Calculated properties

Compound	System	Functional	Remark	Contribution of the assigned motion to the band [%]
α-cristobalite SiO2(101) with 4.9 single silanols per nm²	band of the rock of OH2 bonded to La (mixed with the wag of OH2 bonded to La; one mode per cell) at the reacting site before the step La-O-H* + HfCl4 → La-O-HfCl3* + HCl (earlier: LaCp3 binds at O-H and loses Cp as CpH, then H2O replaces the grafted group's Cp with OH, releasing CpH (twice)), 1.6 nm² cell	r2SCAN+rVV10	other bonds also changed, which the equation doesn't show; less sure, as it couples to atoms that were held	42